Simulation summary

Compound & Symmetry & Case & Functional & Remark & Result \\
\hline
TiBiS2 & P-6m2 & +1.8% shear strain between [11-20] and [0001] & PBEsol & - & lowest optical phonon at the zone centre (negative if imaginary) 40.21 cm⁻¹ \\
AgMgAlTe3 & Cm & - & r2SCAN & - & mean distance from the Mg site to its 4 nearest neighbours 2.789 Å \\
NbMoCN & R3m & - & r2SCAN & - & lowest optical phonon at the zone centre (negative if imaginary) 160.3 cm⁻¹ \\
intermetallic TiNiIn & P-62m & - & SG4 & - & volume 15.6 Å³/atom \\
BaPbCdO2Br2 & Cm & - & PBEsol & - & volume 23.9 Å³/atom \\
Ga2Al2As3Sb & Amm2 & - & DD-PBE0 & - & calculated smallest direct gap 0.626 eV \\
P2OS2 & Cmc2_1 & - & rVV10 & without LO-TO splitting & highest zone-center phonon 1086 cm-1 \\
intermetallic Ta3AuZn2 & P4/mmm & - & r2SCAN & - & density 14.86 g/cm³; mean distance to the nearest neighbour 2.796 Å; lattice constant a 2.845 Å; lattice constant c 12.02 Å; mean distance from the Au site to its 12 nearest neighbours 2.904 Å \\
Ra2LaBiO6 (radium lanthanum bismuth oxide) & C2/m & - & r2SCANh+SOC & - & calculated band gap 3.35 eV \\
ZrIr2Pd & P4/mmm & - & PBEsol & - & resistivity times mean free path, ρλ (mean over directions) 9.166 10⁻¹⁶ Ω m²; resistivity times mean free path, ρλ (in the basal plane) 8.360 10⁻¹⁶ Ω m²; resistivity times mean free path, ρλ (along c) 11.36 10⁻¹⁶ Ω m²; Poisson's ratio (Hill average) 0.272; longitudinal speed of sound in a polycrystal 5.339 km/s; transverse speed of sound in a polycrystal 2.989 km/s \\
Zr2BiSb (zirconium bismuth antimonide) & R3m & -2.25% uniaxial strain along [0001] & PET-MAD-S 1.6 (machine-learned potential) & without LO-TO splitting & highest zone-center phonon 210 cm-1 \\
Cs4Mg2SnSi & Amm2 & - & PET-OMat-S (machine-learned potential) & - & formation energy -0.05 eV/atom \\